Simulation summary

[DFT-PBEsol] ZrSi2-type HfGe2(001) surface, 3.8 Å thick film: γ_surf = 1.46 J m⁻²
[DFT-PBE] Li2TaNbO6(11-20) surface in R-3, 5.2 Å thick film (remark: doubtful: the cells may differ in a second way, such as a distortion that only some of them made, so their differences needn't come from the stated change): γ_surf = 0.67 J m⁻²
[DFT-PBEsol] In2PAs in R3m, (11-20) surface, 4.2 Å film: γ_surf = 0.50 J m⁻²
[PET-OMat-S (machine-learned potential)] Ge2Si5C in I-4, (100) surface, 10.5 Å film: γ_surf = 1.38 J m⁻²
[DFT-PBE] TiO2 in Pnma, (001) surface, 4.5 Å film (remark: doubtful: it includes the strain energy of another functional's geometry): γ_surf = 0.65 J m⁻²; vs expt.: TiO2 (rutile, P42/mnm): mean surface energy = 2.2 J/m² (anhydrous surface)
[PET-MAD-S 1.6 (machine-learned potential)] BeGeAs2(11-20) surface in R3m, 9.7 Å thick film: γ_surf = 0.86 J m⁻²
[RPBE] Ga2AlSb3 in Imm2, (010) surface, 6.5 Å film (remark: doubtful: it includes the strain energy of another functional's geometry): γ_surf = 0.38 J m⁻²
[MACE-MPA-0 (machine-learned potential)] Mn2Sb in P4/nmm, (100) surface, 3.9 Å film (remark: not the ground state): γ_surf = 1.02 J m⁻²
[DFT-PBEsol] BAlN2(11-20) surface in P3m1, 8.6 Å thick film: γ_surf = 1.02 J m⁻²
[PET-OMat-S (machine-learned potential)] HfMoN2(11-20) surface in P-6m2, 7.5 Å thick film: γ_surf = 1.06 J m⁻²
[vdW-DF] Hf2N2Se(10-11) surface in P-3m1, 5.6 Å thick film (remark: doubtful: it includes the strain energy of another functional's geometry): γ_surf = 1.99 J m⁻²
[rev-vdW-DF2] gamma-TaNO(001) surface, 12.8 Å thick film (remark: doubtful: it includes the strain energy of another functional's geometry): γ_surf = 1.41 J m⁻²
[DFT-PBEsol] AgAuPdSn(100) surface in Pmn21, 4.7 Å thick film: γ_surf = 0.91 J m⁻²
[PBE+D3] Na2BrCl(110) surface in P4/mmm, 14.4 Å thick film (remark: doubtful: it includes the strain energy of another functional's geometry): γ_surf = 0.30 J m⁻²
[DFT-r2SCAN] polar orthorhombic ZrO2(010) surface, 10.2 Å thick film: γ_surf = 1.91 J m⁻²; vs expt.: ZrO2 (amorphous): mean surface energy = 0.5 J/m² (surface in air, drop solution calorimetry)
[optB88-vdW] GaTaO4(110) surface in I41/amd, 6.8 Å thick film (remark: doubtful: it includes the strain energy of another functional's geometry): γ_surf = 1.07 J m⁻²
[DFT-PBEsol] Ga2Al3NP4(010) surface in Cm, 5.6 Å thick film: γ_surf = 1.00 J m⁻²
[MACE-MPA-0+D3(BJ) (machine-learned potential)] MgZnO2(11-20) surface in R-3m, 6.0 Å thick film: γ_surf = 2.14 J m⁻²
[DFT-PBEsol] InGaAlN3(001) surface in P21, 14.7 Å thick film: γ_surf = 2.02 J m⁻²
[MACE-MPA-0+D3(BJ) (machine-learned potential)] wurtzite GaP(11-20) surface, 7.8 Å thick film: γ_surf = 0.92 J m⁻²; vs expt.: GaP (zinc-blende, F-43m): surface energy = 1.9 J/m² ((110) face)
[DFT-PBE] Ga2AlN3(010) surface in Imm2, 9.5 Å thick film: γ_surf = 1.72 J m⁻²
[DFT-PBE] TiNiGe(001) surface in Pnma, 10.6 Å thick film (remark: doubtful: it includes the strain energy of another functional's geometry): γ_surf = 2.29 J m⁻²
[DFT-PBEsol] Rh2S3(0001) surface in R-3c, 5.3 Å thick film (remark: doubtful: it includes the strain energy of another functional's geometry): γ_surf = 1.16 J m⁻²
[PET-OMat-S (machine-learned potential)] CdZnS2(11-20) surface in R3m, 7.9 Å thick film: γ_surf = 0.32 J m⁻²
[DFT-PBEsol] rock-salt PbTe in Fm-3m, (110) surface, 18.2 Å film: γ_surf = 0.36 J m⁻²
[DFT-PBEsol] Al2NP(10-10) surface in R-3m, 4.5 Å thick film: γ_surf = 1.08 J m⁻²
[SevenNet-l3i5 (machine-learned potential)] Zr2Si(101) surface in I4/mcm, 4.1 Å thick film: γ_surf = 1.78 J m⁻²
[MACE-MPA-0 (machine-learned potential)] 211 MAX phase Nb2AlC(10-10) surface, 8.1 Å thick film: γ_surf = 2.53 J m⁻²
[SevenNet-0 (machine-learned potential)] Ni3Fe(100) surface in I4/mmm, 3.5 Å thick film: γ_surf = 2.02 J m⁻²
[DFT-PBE] GeSi2C2Sn(11-20) surface in P3m1, 5.2 Å thick film (remark: doubtful: it includes the strain energy of another functional's geometry): γ_surf = 0.95 J m⁻²
[MACE-MPA-0 (machine-learned potential)] Cd2ZnS3(11-20) surface in P3m1, 8.1 Å thick film: γ_surf = 0.30 J m⁻²
[CHGNet 0.3.0+D3(BJ) (machine-learned potential)] orthorhombic NaBF4(001) surface, 6.9 Å thick film: γ_surf = 0.24 J m⁻²